Computed values

At the DFT-LDA level, monoclinic InGa₇Al₂As₂Sb₈ (space group Pm) (remark: doubtful: it includes the strain energy of another functional's geometry) shows an enthalpy of mixing ΔH_mix from the R3m end members In₄AlAsSb₄ and Ga₄AlAsSb₄ of 8.678 meV/atom.